Calculations on the etch step (*N)2(*NH)Si(NH2) + HF(g) + MeOH(g) → (*N)2(*NH)SiF + CH3OH(g) + NH3(g) (HF replacing NH2, with MeOH as the proton's relay) on β-Si3N4(0001) surface with 6.0 NH2 and 6.0 NH groups per nm² (periodic surface cell, 1.50 nm² in area) with HSE06-D3(BJ)//r2SCAN+rVV10 (remark: not checked against measurements; a proton is already shared or passed in the adsorbed state; other bonds change too) yield a coadsorption energy of the two molecules before reaction (negative = bound) of -1.38 eV. With RPBE//r2SCAN+rVV10, we obtain for the etch step (*Ge)SiCl3 + HF(g) + H2O(g) → *GeH + H2O(g) + SiCl3F(g) (HF breaking the last Si-Ge back bond, with H2O as the proton's relay) on Ge(111), with one H on each top Ge atom (1.25 nm² cell) (remark: not checked against measurements) a coadsorption energy E_coads of both reactant molecules (negative = bound) of -0.26 eV, a reaction energy from separated reactants to separated products of -1.26 eV, an energy of the adsorbed products relative to the separated reactants of -1.06 eV and an E_des (both gaseous products together) of -0.20 eV. Calculations on the etch step (*NH)SiF(CH3)2 + HF(g) + H2O(g) → *NH2 + H2O(g) + SiF2(CH3)2(g) (HF breaking the last Si-N back bond, with H2O as the proton's relay) on hydroxylated α-cristobalite SiO2(101) (4.9 OH/nm², single silanols) (simulation box with 1.63 nm² in-plane area) with RPBE//r2SCAN+rVV10 (remark: not checked against measurements) yield a coadsorption energy E_coads of both reactant molecules (negative = bound) of -0.82 eV, a reaction energy from separated reactants to separated products of -0.94 eV, an energy of the adsorbed products relative to the separated reactants of -0.94 eV and an E_des (both gaseous products together) of 0.00 eV.